Simulation summary

crystal	symmetry	method	remark	electron effective mass [m₀]
LiLa2AuO2Te2	P-4m2	vdW-DF2	doubtful	0.23